First-principles data

substitutional F at the O site in amorphous Ga₂O₃, in place of an O atom that had three Ga nearest neighbors at 1.86, 1.86 and 1.91 Å
functional: DD-PBE0
remark: a learned potential made the glass; not checked against measurements; one site in one model
Fermi level, counted upwards from the conduction band minimum, at which the ion takes two electrons and parts into a neutral O vacancy and a distant ion (charge +1): -0.85 eV

amorphous InGaZnO_x (In/Ga/Zn molar ratio 2/1/3), Zn atom (bonded to 4 O; to 5 O without the defect; 2.13 Å from the defect) at interstitial H (charge -1; as a hydroxyl; nearest metals Zn at 2.1 Å, Zn at 2.3 Å, Zn at 2.4 Å, In at 2.5 Å and In at 2.7 Å)
functional: LAK on r2SCAN geometries
remark: such values missed their lab check; a learned potential made the glass; the structure isn't a minimum in HSE06; metals trap two of the electrons, and in HSE06 such forms are almost never as stable as charge +1; includes a lasting rearrangement of the glass
⁶⁷Zn C_Q: -19.4 MHz

clean (0001) surface of cobalt, N atom (in C5H16NSi2; bonded to H and 2 Si, and to Co of the surface) of reacted SiMe3(NHSiMe3) (split into C5H16NSi2 (on Co) and CH3 (on Co)), 0.68 nm⁻² coverage
functional: RPBE ΔSCF on r2SCAN+rVV10 geometries
remark: not checked against measurements; other products may be lower
core-level N 1s binding-energy shift (relative to N bonded to H and 2 Si in gaseous SiMe3(NHSiMe3), after adding the adsorbate-free surface's work function): -0.39 eV

amorphous InGaZnO_x (In/Ga/Zn molar ratio 5/1/6), O atom (neighbours Zn at 2.00 Å (which has 5 O), In at 2.11 Å (6 O), In at 2.15 Å (5 O), In at 2.28 Å (6 O)), pristine structure from quench run 5
functional: r2SCAN ΔSCF
remark: not checked against measurements; a learned potential made the glass
O 1s BE shift vs. mean O BE of the defect-free film: -0.40 eV

As on Ga's site near the interface of Al2O3 on cation-terminated In0.5Ga0.5As(001), 9.3 Å into the In0.5Ga0.5As from interface 2, the lower cation-terminated (001) face of In0.5Ga0.5As against Al2O3, at a site bonded to 4 As
functional: HSE06 hybrid DFT
remark: one site in one model
spin-only total magnetic moment of the supercell, charge state 0: 0.00 μB
shortest bond length of the As atom, to As, charge state 0: 2.573 angstrom
intrinsic atomic orbital (IAO) partial charge of As in charge state 0: 0.21 e

AsH₃/GaAs(110), clean surface, intact molecule, surface coverage 0.74 nm^-2
functional: r2SCAN+rVV10
remark: this method missed its lab check
energy of adsorption, negative when adsorption is favorable: -0.66 eV

the fourth transition state in the aqueous cleavage of the Si-N bond of Si(NH2)F2-N(SiH3)2 (a cluster model of silicon nitride) by H2PO4⁻, 3 further explicit waters, etchant at 1 mol/L, associative path; at this point: H transfer
functional: ωB97M-V/SMD//B3LYP-D4
Wiberg bond index of the Si–N bond to the leaving group: 0.62
intrinsic atomic orbital partial charge on the central silicon atom: 1.84 e
leaving N atom charge (IAO): -1.32 e

(111)-oriented polar orthorhombic ZrO₂ (space group Pca2_1) between short-circuited (0001)-oriented ruthenium electrodes, 6 cation planes thick, hcp Ru strained to fit the film, abrupt single-domain model, polarization counted from cubic fluorite, with 1 O removed for each outermost cation at its top interface, at the bottom electrode
functional: r2SCAN+rVV10
remark: this method missed its lab check; includes any change in the interface's bonding
Φn(P away from electrode) − Φn(P toward electrode): -0.29 eV
effective screening length: -0.040 angstrom

gaseous Rh(OAc)3, name: tris(acetato)rhodium
functional: binary-encounter-Bethe (BEB) theory on G0W0 levels//ωB97X-D3(BJ)
remark: not checked against measurements
total electron impact ionisation cross-section at 10 eV: 0.0927 Å²
total electron impact ionisation cross-section at 12 eV: 0.811 Å²
total electron impact ionisation cross-section at 15 eV: 3.14 Å²
total electron impact ionisation cross-section at 20 eV: 8.96 Å²
total electron impact ionisation cross-section at 30 eV: 18.2 Å²
total electron impact ionisation cross-section at 50 eV: 26.7 Å²

reaction SiH3Cl* → SiH2Cl* + H* on Si-terminated IrSi(011) (axes b < a < c) precovered with 4.4 PF3 per nm², in-plane cell area 1.57 nm²
functional: harmonic transition-state theory on RPBE//rev-vdW-DF2
remark: any barrier to entering the layer is left out
common logarithm of the reaction probability per surface collision from the gas phase at 300 °C, layer blocking not included: -13.0

amorphous indium gallium oxide with an atomic In:Ga ratio of 1:2, Ga atom (neighbours O at 1.81, 1.82, 1.84 and 1.92 Å; nearest metal Ga at 2.91 Å; 2.51 Å from the defect) at interstitial H (charge +1; as a hydroxyl; nearest metals Ga at 2.5 Å, In at 2.6 Å, Ga at 2.7 Å, Ga at 2.8 Å and In at 3.2 Å)
functional: LAK ΔSCF on r2SCAN geometries
remark: not checked against measurements; a learned potential made the glass; without the cell's charged background, about 0.2 eV higher per unit of positive charge
Ga 2p BE shift vs. mean Ga BE of the defect-free film: 0.37 eV

on Ir(100), the step Ir(cyclo-CH₂CHCHCHCHCH)(a) → Ir(a) + cyclo-CH₂CHCHCHCHCH(a)
functional: r2SCAN+rVV10//rev-vdW-DF2
remark: this method puts whole depositions too far uphill
reaction energy relative to isolated adsorbed species, without coadsorbate interactions: -0.69 eV

reaction NiCl2* + Si* → NiCl* + SiCl* on Ni-terminated δ-Ni2Si(100) (axes b < a < c) precovered with 13.4 Si per nm², in-plane cell area 1.05 nm²
functional: harmonic transition-state theory on r2SCAN+rVV10//rev-vdW-DF2
remark: the same calculation in rev-vdW-DF2 missed its lab check on clean surfaces' barriers; the surface itself rearranges; it may split as it lands; the barrier may be too low, as DFT didn't follow the whole path; may be too fast, as any rise to the separated fragments isn't counted
log10 of the forward reaction rate per site in s⁻¹ at unit coverages and 200 °C: 8.4
log10 of the forward reaction rate per site in s⁻¹ at unit coverages and 300 °C: 9.1
log10 of the forward reaction rate per site in s⁻¹ at unit coverages and 400 °C: 9.5

clean NiSi(010) (Pnma setting, b the shortest axis), I atom (bonded to Hf, and to Ni of the surface; one of 2 alike) of intact adsorbed HfI4, 0.89 nm⁻² coverage
functional: r2SCAN+rVV10
remark: the thin slab distorts; the surface is metastable, as it has a lower form; partly dissociated, with a bond stretched by over 18%; at best metastable, as a reacted form is lower
internuclear distance of the iodine-hafnium bond: 2.95 angstrom
I–Ni bond length to the surface: 2.76 angstrom
vertical offset Δz from the highest non-H atom of the pre-adsorption surface: 2.7 angstrom

carbon (Fd-3m), Zr_C defect, lowest formation energy configuration for each q
functional: HSE06 hybrid DFT
relaxation volume in charge state 0: 15.7 Å3
dE_f/dε for biaxial strain in the (001) plane, tension positive, q = 0: -813 meV/%
rate of change of the formation energy with uniaxial-stress tensile strain along [110], q = 0, lowest value over orientations: -522 meV/%
dE_f/dε for uniaxial stress ∥ [110] (ε > 0 in tension, q = 0, max. over orientations): -283 meV/%

the gas-phase dissociative ionization e⁻ + Cu(nacnac)(C2H4) → Cu(C2H4)⁺ + nacnac + 2 e⁻, nacnac: N,N'-dimethyl-2,4-pentanediiminato
functional: PBE0-D3(BJ)//ωB97X-D3(BJ)
remark: not checked against measurements
0 K thermochemical threshold energy: 10.52 eV

the aqueous cleavage of the Ge-Ge bond of Ge(OH)F2-GeH3 (a cluster model of germanium) by water, 3 further explicit waters, in pure water, associative path
functional: LC-ωPBE-D3(BJ)/SMD//B3LYP-D4
remark: this method missed its lab check
Gibbs energy change ΔG for forming the prereaction complex from the separated reactants at 25 °C: 22.5 kJ mol⁻¹
activation free energy ΔG‡ from the isolated reactants to TS1 at 25 °C (H transfer with formation of the Ge-O bond): 52.7 kJ mol⁻¹
free energy of intermediate 1 (adduct) at 25 °C with respect to the separated reactants: 31.9 kJ mol⁻¹
free energy of the second transition state (Ge–Ge bond breaking) with respect to the isolated reactants at 25 °C: 190.2 kJ mol⁻¹
ΔG(separated reactants → Int2) at 25 °C, with the bond cleaved and a new substituent on the central atom: 184.7 kJ mol⁻¹
ΔG of the product complex vs. separated reactants (25 °C): 23.7 kJ mol⁻¹

monoclinic HfO₂(-111) with a hydroxylated surface of 2.3 μ1-OH and 2.3 bridging OH per nm², in which 3.1 OH per nm² were replaced by F, recoil ejection of HfF2 from the surface, single trajectory, E_recoil = 17.37 eV, HfF₂ with its bridging ligands kicked collectively along the outward normal, 5 Hf–O + 1 F–Hf bonds to the surface, Hf depth 1.85 Å below the top atom, cell area 1.31 nm², 0 K
functional: r2SCAN molecular dynamics
remark: may be off, as the trajectory didn't conserve energy well
ejection angle from the surface normal as the HfF₂O clears the surface: 48 °
in-plane translational energy of HfF₂O on leaving the surface: 0.88 eV
internal (rotational + vibrational) kinetic energy of the ejected HfF₂O as it comes clear: 0.72 eV
lattice kinetic energy as the departing HfF₂O clears the slab: 3.09 eV
max atomic displacement (slab atoms, at the time of HfF₂O escape): 0.62 angstrom

amorphous indium gallium oxide with an atomic In:Ga ratio of 3:1, O atom (bonded to 3 In and 1 Ga; 3.01 Å from the defect) at interstitial H (charge -1; as H on metal; nearest metals Ga at 1.7 Å, In at 2.3 Å, Ga at 2.9 Å, Ga at 3.2 Å and In at 3.3 Å)
functional: r2SCAN meta-GGA
remark: such values missed their lab check; a learned potential made the glass; usually not the lowest form at this charge; the sign means little, as η is near 1
nuclear quadrupole coupling constant C_Q of ¹⁷O: -1.64 MHz
quadrupole asymmetry parameter η: 0.94

Ca (single atom) / free-standing pristine 1L 1H-MoSe₂
functional: HSE06+rVV10 on r2SCAN+rVV10 geometries
remark: the same calculation in r2SCAN+rVV10 missed its lab check
E_ads at the most favorable site, referenced to the isolated atom, positive for binding: 1.22 eV
transition-state energy relative to the isolated atom, for passage through the sheet: 2.44 eV

CuAu-ordered GaAlAs2 (P-4m2), Sn on Ga's site, an ordered alloy
functional: DD-RSH-CAM
remark: not converged with the cell's size; a lower state may be missing; a charge may not be stable; this method missed its lab check
(0/+1) level's depth below the conduction band minimum: 0.10 eV
(−1/0) level's depth below the conduction band minimum: 0.01 eV

orthorhombic Hf₀.₅Zr₀.₅O₂ capacitor with W(001) electrodes, F on O's site (2.1 Å into the orthorhombic Hf0.5Zr0.5O2 from the electrode's outer plane that the polarization points towards; nearest its centre are F at 0.0 Å, Hf at 2.2 Å and W at 2.2 Å) in a stack
functional: PBEsol on r2SCAN geometries
remark: atoms' shifts narrowly missed their lab check; one small model of the interface
initial-state Hf 4f core-level shift (CLS) in binding energy due to the defect for a single atom at 2.2 Å from its centre (lower in value of 2 inequivalent sites there): 0.09 eV
defect-induced Hf 4f core-level binding energy shift (initial-state approximation, single atom at 2.2 Å from the defect centre, higher-valued of 2 groups there): 0.30 eV
initial-state contribution to the defect-induced W 4f binding-energy shift of an atom 2.2 Å from the defect's center: -0.09 eV
initial-state contribution to the defect-induced O 1s binding-energy shift of an atom 2.5 Å from the defect's center: 0.04 eV
initial-state contribution to the defect-induced O 1s binding-energy shift of an atom 2.7 Å from the defect's center: 0.06 eV
initial-state contribution to the defect-induced O 1s binding-energy shift of an atom 2.8 Å from the defect's center: 0.05 eV

single Al atom adsorbed on Rh(111) at a biaxial strain of −1.5%
functional: transition-state theory on PBEsol
remark: not checked against measurements
single-path hopping rate in the most favorable direction at 25 °C: 3.4e+09 s⁻¹
single-path hopping rate in the most favorable direction at 100 °C: 1.4e+10 s⁻¹
single-path hopping rate in the most favorable direction at 250 °C: 7e+10 s⁻¹
single-path hopping rate in the most favorable direction at 400 °C: 1.7e+11 s⁻¹

product complex for the gas-phase ligand-exchange reaction TaF₅ + In(CH₃)₃ → Ta(CH₃)F₄ + In(CH₃)₂F, singlet spin state
functional: r2SCAN-D4//ωB97X-D3(BJ)
remark: not checked against measurements
ΔH_298 with respect to the isolated reactants: -109.8 kJ mol⁻¹